Within PBEsol ΔSCF on HSE06 geometries, a Si atom (bonded to 3 O at 1.59 Å and 1 F at 1.64 Å; bonded to the added F; 1.7 Å into the amorphous SiO2 from the interface) at an O vacancy with added F (charge +1; 0.5 Å into the amorphous SiO2 from the interface) in a stack of atomistic model 2 of the all-amorphous SiO2-on-InGaZnO4 stack (remark: atoms' shifts narrowly missed their lab check; one small model of the interface; includes a wider rearrangement of the stack; the frozen core made Si's shifts 12% too large in test molecules) is found to have a core-level Si 2p binding-energy shift (relative to the mean line inside the amorphous SiO2 without the defect) of 1.05 eV, an initial-state part of the Si 2p shift (relative to the mean line inside the amorphous SiO2 without the defect) of 1.09 eV and a final-state (screening) part of the Si 2p shift (relative to the mean line inside the amorphous SiO2 without the defect) of -0.04 eV.

A Zn atom (bonded to 4 O; 3.61 Å from the defect) at an O vacancy holding one H (charge +1; as H on metal; the missing O was bonded to 1 In and 3 Zn; nearest metals Zn at 2.0 Å, Zn at 2.2 Å, In at 2.6 Å, Zn at 2.7 Å and Zn at 3.2 Å) in amorphous In-Zn-O with In:Zn = 1:5 was studied in HSE06 on r2SCAN geometries (remark: such values missed their lab check; a learned potential made the glass), where its quadrupole coupling C_Q of ⁶⁷Zn equals -12.8 MHz.

Within r2SCAN+rVV10, the O interstitial near the amorphous SiO2/monolayer MoS2 interface (0.1 Å into the monolayer MoS2 from interface 1, bonded to 1 S at charge 0, bonded to 1 S at charge -2) (remark: one site in one model; one charge is only metastable; includes a wider rearrangement of the stack; not converged with the cell's size; a charge may be bound only by the small cell; the same calculation in HSE06 missed its lab check) is found to have a transition level above valence band of monolayer MoS2 (-1/-2) of 2.05 eV.

The bound O–vacancy pair, with the vacancy on the N site, in molybdenum mononitride (Pnma) (O coordination: 6 Mo + 3 N) was studied in RPBE on rescaled r2SCAN geometries (remark: not checked against measurements; the lowest interstitial has a host atom off its site, which may take a high barrier to reach; in the undisturbed crystal it would dissolve less, bind to vacancies much more strongly and perhaps move faster), where its binding energy of interstitial O to the vacancy (positive if they attract, without zero-point energy) equals 3.77 eV and its binding energy of interstitial O to the vacancy (positive if they attract, with zero-point energy from r2SCAN) equals 3.77 eV.

The band of the Si-O stretch of OH bonded to Hf and Si (one mode per cell) at the reacting site after the step O-HfCl(OH)2* + H2O → O-Hf(OH)3* + HCl (earlier: HfCl4 binds at O-H and loses Cl as HCl, then H2O replaces the grafted group's Cl with OH, releasing HCl (twice)) on α-cristobalite SiO2(101) with 4.9 single silanols per nm² (1.6 nm² cell) was studied in PBEsol (remark: not checked against measurements; the product may have lower forms; rough, from few k-points), where its infrared intensity (per cell, summed over both in-plane directions) equals 140 km/mol.

La-doped monoclinic ZrO2 (P21/c) with La on 6.25% of cation sites and charge-compensating vacancies on 1.56% of O sites (lattice-matched to the polar phase's (111) plane under +2% biaxial strain, own minimum-energy orientation, cation disorder from a single Zr30La2O63 SQS) was studied in r2SCAN+rVV10, where its mean bond length of La equals 2.375 Å.

Within r2SCAN, vanadium interstitial in amorphous Ti42Si8N50 (largest interstitial voids as initial sites, relaxed, arithmetic mean over sites) (remark: this method missed its lab check; a learned potential made the glass; single hops understate the barrier to diffusion) is found to have a barrier of the easiest single hop of 1.34 eV and a solution energy at the easiest hop's saddle (against bulk V) of 0.78 eV.

Within r2SCAN ΔSCF, an O atom (of a hydroxyl; neighbours Ga at 1.85 Å (which has 4 O), Zn at 2.12 Å (4 O); H at 0.982 Å; 0.98 Å from the defect) at interstitial H (charge +1; as a hydroxyl; nearest metals Ga at 2.3 Å, Zn at 2.4 Å, Zn at 2.8 Å, Ga at 3.0 Å and Ga at 3.3 Å) in amorphous Ga-Zn-O with Ga:Zn = 5:1 (remark: a learned potential made the glass; without the cell's charged background, about 0.2 eV higher per unit of positive charge) is found to have a core-level O 1s binding-energy shift (relative to its element's mean in the defect-free film) of 1.09 eV.

A Ga atom (bonded to 5 O; 3.70 Å from the defect) at an O vacancy holding one H (charge +1; as H on metal; the missing O was bonded to 3 Ga; nearest metals Ga at 1.9 Å, Ga at 2.2 Å, Ga at 2.6 Å, Ga at 2.7 Å and Ga at 2.9 Å) in amorphous Ga2O3 was studied in LAK on r2SCAN geometries (remark: such values missed their lab check; a learned potential made the glass), where its quadrupole coupling C_Q of ⁷¹Ga equals 23.5 MHz.

gaseous TePhCl (name: chloro(phenyl)tellurium) was studied in ωB97X-D3(BJ), where its zero-point energy equals 2.521 eV.

A C atom (in C2H8NSi; bonded to 3 H and N; one of 2 alike) of reacted SiH3(NMe2) (split into C2H8NSi (on N and Si) and H (on Si)) on clean β-Si3N4(0001) surface (coverage 0.67 × 10¹⁴ cm⁻²) was studied in r2SCAN+rVV10 (remark: the surface is metastable, as it has a lower form; other products may be lower), where its bond length C-H equals 1.09 Å, its bond length C-N equals 1.51 Å and its height above the adsorbate-free surface's top heavy atom equals 2.0 Å.

Within RPBE//rev-vdW-DF2, the decomposition of adsorbed AlCp(N(CH3)2)2 to adsorbed AlCp(N(CH3)2) and adsorbed N(CH3)2 on the Al/Ru-terminated (110) surface of RuAl is found to have an energy of the transition state relative to the gas-phase reactant of -0.28 eV.

Within HSE06, interstitial O near the interface of amorphous La2O3 on amorphous SiO2 (1.8 Å into the amorphous La2O3 from interface 1, bonded to 4 La at charge +2, bonded to 4 La at charge -2) (remark: one site in one model; the defect moves or rebonds away from this site; not converged with the cell's size; its depth differs with its charge; this method missed its lab check) is found to have an effective correlation energy U (charge +1) of -1.02 eV.

Within r2SCAN-D4/SMD//B3LYP-D4, the wet-etch reaction in which aqueous HF2⁻ breaks the Si-Si bond of silicon modeled as a SiH2(SiH3)-SiH3 cluster (without additional explicit water molecules, etchant 1 mol L⁻¹, associative route) (remark: this method missed its lab check; with so few waters the separated reactants lie too high, so the etchant seems too reactive) is found to have a Gibbs energy of the reactant complex relative to the separated reactants (25 °C) of 23.1 kJ/mol, a Gibbs energy of the first transition state relative to the separated reactants (Si-F forms, 25 °C) of 74.4 kJ/mol, a Gibbs energy of the first intermediate relative to the separated reactants (adduct, 25 °C) of 45.4 kJ/mol, a Gibbs energy of the second intermediate relative to the separated reactants (with the bond broken and a new group on the center, 25 °C) of 76.0 kJ/mol and a Gibbs energy of the product complex relative to the separated reactants (25 °C) of -66.1 kJ/mol.

Within one-shot HSE06 on r2SCAN+rVV10 orbitals and geometries, an unsupported orthorhombic TiO2(001) film (α-PbO2 type, Pbcn, 6 cation layers) (2×1 slab supercell, top and bottom each binding 2 HF per 50 Å² cell, (hkl) in the 4.5 × 5.5 × 4.9 Å setting) (remark: not checked against measurements; sensitive to the arrangement of H) is found to have a change in ionisation energy from the bare film (from the bulk band edge, mean of both faces) of 0.58 eV.

Within harmonic transition-state theory on rev-vdW-DF2, the cleavage of adsorbed RuCl4 to adsorbed RuCl3 plus adsorbed Cl on Ru/Si-terminated CsCl-type RuSi(110) precovered to 16.5 Ru per nm² (supercell area of 0.97 nm²) (remark: this method missed its lab check on clean surfaces' barriers; the program warned about an electronic state; may be too fast, as any rise to the separated fragments isn't counted) is found to have a log10 of the reaction probability per collision from the gas (300 °C) of 0.0.

Within PBEsol ΔSCF on HSE06 geometries, an O atom (bonded to 2 Si at 1.64 to 1.65 Å with an angle of 153°; 2.5 Å from the defect's centre; 4.4 Å into the amorphous Si4O5N2 from the other interface) at a Si dangling bond (backed by two N and one O) with added OH (charge 0; 4.2 Å into the amorphous Si4O5N2 from the interface) in a stack of Si4O5N2/Si(001) (remark: atoms' shifts narrowly missed their lab check; one small model of the interface) is found to have a core-level O 1s binding-energy shift (relative to the mean line inside the amorphous Si4O5N2 without the defect) of 0.36 eV, an initial-state part of the O 1s shift (relative to the mean line inside the amorphous Si4O5N2 without the defect) of 0.40 eV and a final-state (screening) part of the O 1s shift (relative to the mean line inside the amorphous Si4O5N2 without the defect) of -0.04 eV.

A neutral Ga atom on Ge's site in hydrogen-covered germanium (110) surface (1.36 nm² supercell) was studied in r2SCAN+rVV10 (remark: this method missed its lab check), where its segregation energy from the sixth atomic layer to the top atomic layer (negative if favourable) equals 0.28 eV, its segregation energy from the sixth atomic layer to the second atomic layer (negative if favourable) equals 0.09 eV, its segregation energy from the sixth atomic layer to the third atomic layer (negative if favourable) equals 0.04 eV, its segregation energy from the sixth atomic layer to the fourth atomic layer (negative if favourable) equals 0.00 eV and its segregation energy from the sixth atomic layer to the top atomic layer, with that site's H gone to the gas as ½ H2 (negative if favourable) equals 0.12 eV.

The B-As pair (B_Ga–As_Ga) in gallium(III) arsenide (lowest-energy configuration for each charge state) was studied in HSE06, where its relaxation volume (charge +2, Fermi level at the valence band top) equals -15.7 Å³, its relaxation volume (charge +2, Fermi level at the conduction band bottom) equals 21.8 Å³, its slope of the formation energy with tensile biaxial strain in the (001) plane (charge +2, Fermi level at the valence band top, minimum over orientations) equals 78 meV/%, its slope of the formation energy with tensile biaxial strain in the (001) plane (charge +2, Fermi level at the valence band top, maximum over orientations) equals 87 meV/%, its slope of the formation energy with tensile strain under uniaxial stress along [110] (charge +2, Fermi level at the valence band top, minimum over orientations) equals 37 meV/% and its slope of the formation energy with tensile strain under uniaxial stress along [110] (charge +2, Fermi level at the valence band top, maximum over orientations) equals 43 meV/%.

gaseous Ti(OMe)4(NHMe2)⁻ (doublet, anion of: (dimethylamine)tetramethoxotitanium) was studied in ωB97X-D3(BJ), where its Hirshfeld charge on the Ti atom equals 0.42 e, its least positive Hirshfeld charge on one methoxo ligand equals -0.40 e, its most positive Hirshfeld charge on one methoxo ligand equals -0.37 e, its Hirshfeld charge on the dimethylamine ligand equals 0.09 e, its Hirshfeld spin population on the Ti atom equals 0.89 and its lowest Hirshfeld spin population on one methoxo ligand equals 0.01.

Within PBE0-D3(BJ)//ωB97X-D3(BJ), gaseous Co(acac)(OOH) (acac: acetylacetonate) is found to have an energy of the doublet relative to the quartet of 37.6 kJ/mol.

Within HSE06 on r2SCAN geometries, Si3Ge (P-4m2) doped with tin to 3.8×10²⁰ cm⁻³ (1.04% of the silicon sites) (ordered alloy, neutral dopant supercell, mm2 site bonded to 2 Si and 2 Ge, cell not relaxed after doping (undoped r2SCAN lattice), no spin-orbit) (remark: not checked against measurements; another form is close in energy, and other methods may prefer it) is found to have a shift of the valence band edge on doping (aligned at the host's cores) of 0.021 eV, a spectral weight kept by the valence band edge of 98 %, a share of the valence band edge on Sn of 2.2 %, a shift of the conduction band edge on doping (aligned at the host's cores) of -0.001 eV, a spectral weight kept by the conduction band edge of 99 % and a share of the conduction band edge on Sn of 0.8 %.

An O atom (of a hydroxyl; neighbours In at 2.18 Å (which has 6 O), In at 2.25 Å (6 O); H at 0.967 Å; 0.97 Å from the defect) at interstitial H (charge +1; as a hydroxyl; nearest metals In at 2.7 Å, In at 2.8 Å, In at 3.0 Å, Ga at 3.2 Å and Ga at 3.3 Å) in underdense amorphous InGaZnO4 of density 5.53 g/cm³ was studied in HSE06 ΔSCF on r2SCAN geometries (remark: a learned potential made the glass; includes a lasting rearrangement of the glass; without the cell's charged background, about 0.2 eV higher per unit of positive charge), where its core-level O 1s binding-energy shift (relative to its element's mean in the defect-free film) equals 0.91 eV.

Within PBEsol on r2SCAN geometries, substitutional Li on the W site in amorphous W36Si14N50 (site average) (remark: not checked against measurements; a learned potential made the glass; only 1 site gave a value; sites were chosen for an easy hop of the host's atom) is found to have a binding energy to a neighbouring W vacancy (positive if they attract) of -0.16 eV and an activation energy of the vacancy hop relative to W's own (barrier difference less binding) of -1.04 eV.

Within LC-ωPBE-D3(BJ)/SMD//B3LYP-D4, scission of the boron–oxygen bond of B(OH)2-OSi(OH)3, a cluster model of borosilicate glass, by HF2⁻ accompanied by NH4⁺ in water (3 extra explicit H2O, [preassociated etchant] = 1 M, associative mechanism) (remark: this method missed its lab check) is found to have a Gibbs energy of the first intermediate relative to the separated reactants (adduct, 25 °C) of 11.5 kJ/mol.

Al(iPr-amd)Cl adsorbed on Al/Cu-terminated η2-CuAl(001) (axes b < c < a) (iPr-amd: N,N'-diisopropylacetamidinate) was studied in RPBE//rev-vdW-DF2 (remark: the same calculation in rev-vdW-DF2 missed its lab check), where its formation energy (against Al(s), CH4(g), NH3(g), HCl(g) and H2(g)) equals 6.50 eV.

Within r2SCAN+rVV10, a Sc dopant on a Sb site (Sc_Sb) in stibnite antimony sulfide (Pnma) (Wyckoff position 4c, coordinated by 5 S at an average distance of 2.70 Å) is found to have a distance from the Sc atom to its nearest neighbour, S (charge +2) of 2.54 Å, a displacement of the Sc atom from the lattice site (charge +2) of 0.72 Å, a distance from the Sc atom to its nearest neighbour, S (charge 0) of 2.43 Å, a displacement of the Sc atom from the lattice site (charge 0) of 0.23 Å, a distance from the Sc atom to its nearest neighbour, S (charge -2) of 2.51 Å and a displacement of the Sc atom from the lattice site (charge -2) of 0.11 Å.

The band of the rock of CH3 bonded to C (the 3rd highest in wavenumber of 3 such; 4 modes per cell) at the reacting site after the step ZnEt2 → ZnEt* + Et* on bare Ir(111) (1.0 nm² cell) was studied in r2SCAN+rVV10 (remark: noisy force constants; the product may have lower forms), where its share of the named motion in the band equals 55 %.

Within ωB97X-D3(BJ), the gas-phase abstraction SiH(N(CH3)2)3 + NH2 → Si(N(CH3)2)3 + NH3 is found to have a N-H distance (new bond in the second product) of 1.01 Å, a N-H Mayer bond order (new bond in the second product) of 1.00 and a Hirshfeld charge on the N in the second product of -0.33 e.

A surface O atom (bonded to H and 2 Al, and to V of the adsorbate; donating 2 H bonds to O; level with the adsorbate-free surface's top heavy atom; one of 2 alike) beside the adsorbed product of the step O-H* + VOCl3 → O-VOCl2* + HCl on hydroxylated α-Al2O3 (0001) facet with bridge-bonded OH at a surface concentration of 15.3/nm² (coverage 0.73 × 10¹⁴ cm⁻²) was studied in PBEsol ΔSCF on r2SCAN+rVV10 geometries (remark: its lab check passed, but had no case like this; the product may have lower forms), where its core-level O 1s binding energy (from the vacuum level of the adsorbate-free surface, calibrated to one measured line) equals 535.68 eV and its core-level O 1s binding-energy shift (relative to the substrate's own line) equals 1.34 eV.

An O atom (bonded to 1 In, 1 Ga and 2 Zn at 1.88 to 2.29 Å) in amorphous indium gallium zinc oxide with an atomic ratio of In:Ga:Zn = 5:1:6 (defect-free, melt-quenched sample 6) was studied in HSE06 on r2SCAN geometries (remark: such values missed their lab check; a learned potential made the glass; the sign means little, as η is near 1), where its quadrupole coupling C_Q of ¹⁷O equals -2.19 MHz.

Within harmonic transition-state theory on RPBE//rev-vdW-DF2, the elementary step CoCl2* → CoCl* + Cl* on CoSi(100) (Co/Si termination, Si precoverage 13.7 nm⁻²) (supercell area of 1.17 nm²) (remark: the saddle has no imaginary mode on a rigid slab) is found to have a log10 of the reaction probability per collision from the gas (300 °C) of 0.0.